Calculated properties

compound	symmetry	case	functional	remark	result	measured
monoclinic ReWS$_2$Te$_2$	Cm	at 2 GPa	HSE06+D3(BJ)	-	mean atomic volume 19.3 Å³ per atom	-
trigonal Pd$_{12}$TiHf$_3$	P$\bar{3}$m1	-	DFT (PBEsol)	-	calculated band-gap energy 0.00 eV	-
monoclinic gadolinium niobate	C2/c	+2% biaxial strain in the (001) plane	HSE06 hybrid DFT	-	net spin moment 1.17 μB/atom	-
orthorhombic Pd$_2$Cs$_4$Te$_3$Se	Cmc2$_1$	Cm order with 50% unlike pairs	r2SCAN+rVV10	-	directional harmonic mean hole mass ⟨1/m$_h$*⟩⁻¹ 1.937 m0; E − E(Pm ordering) 2.371 meV atom⁻¹	-
monoclinic Al$_2$PtTa$_4$Nb	Pm	-	PET-OMAD-S (machine-learned potential)	-	lowest optical phonon frequency at Γ (imaginary shown as negative) 77.44 cm^-1	-
Chevrel-phase Mo$_6$NpSe$_8$	R$\bar{3}$	+1.5% biaxial strain in the (0001) plane	DFT (PBEsol)	-	unit-cell parameter a 9.389 Å; lattice parameter c 11.75 Å; density ρ 8.021 g cm⁻³; mean NN distance 2.544 Å; smallest first-neighbour distance of selenium 2.503 Å; maximum distance from Se to its first-shell neighbors 3.044 Å	unstrained Mo6NpSe8 (rhombohedral, R-3): a = 9.45, c = 11.91 Å (hexagonal axes)
monoclinic MnZr$_2$Si$_2$	C2/m	-	r2SCAN meta-GGA	-	Debye temperature from elastic constants 520.8 K	-
Ag7Pb	Fm-3m	-	GFN1-xTB (tight binding)	-	longitudinal wave velocity of the polycrystalline aggregate 3.658 km s⁻¹; isotropic aggregate V$_S$ 1.470 km s⁻¹; Debye temperature from elastic constants 184.5 K	-
orthorhombic Zn$_4$CdO$_5$	Immm	+3% uniaxial strain along [010]	r2SCAN meta-GGA	-	calculated minimum direct energy gap 0.802 eV	-
hexagonal Ga$_2$NiMg$_6$	P$\bar{6}$2m	-	DFT (PBEsol)	without LO-TO splitting	top zone-centre optical mode 266 cm^-1	-
monoclinic Bi$_2$SrBaO$_6$	Cm	-	DFT-LDA	doubtful: it includes the strain energy of another functional's geometry	formation enthalpy -2.19 eV per atom	-
C40 TiSi2	P6222	+2% biaxial strain in the (10-10) plane	DFT-LDA	-	density of states N(E) averaged over approximately E$_F$ ± 0.2 eV 0.413 states/eV per atom; total energy per atom referenced to zero strain 13.47 meV atom⁻¹; average in-plane stress (tensile positive) 7.788 GPa	-
monoclinic HgPbBaO$_2$Cl$_2$	Cm	-	WC	-	formation enthalpy -1.71 eV per atom	-
HfS6TiZr	Cm, monoclinic	-	HSE06+D3(BJ)	-	calculated minimum direct energy gap 1.342 eV	-
triclinic C$_6$H$_8$N$_{10}$O$_{10}$	P$\bar{1}$	+0.8% biaxial strain in the (010) plane	PBEsol+D3(BJ)	-	calculated minimum direct energy gap 2.533 eV	-
tetragonal Ni$_3$RuV$_2$	P4/mmm	-	r2SCAN meta-GGA	-	formation enthalpy -0.04 eV per atom	-